Mn5Fe2Pt3 (P4/mmm) (on the lattice of Mn5Fe2Ni3) was studied in DFT-PBEsol, where its net magnetization equals 1.7 μ_B/atom.